Simulation summary

Na replacing Al in wurtzite AlN (charge +1, spin 3/2, about C3v symmetry, nucleus: N with 3 Al at 1.86 Å and 1 Na at 2.22 Å, 3.49 Å from the atom with the most spin) was studied in PBEsol on HSE06 geometries, where its a_iso(¹⁴N) equals 3.03 MHz, its ¹⁴N anisotropic hyperfine constant b (A∥ = a + 2b) equals 5.34 MHz, its ¹⁴N NQCC equals 2.17 MHz and its N↑ − N↓ in the atom's Voronoi cell equals 0.352 electrons.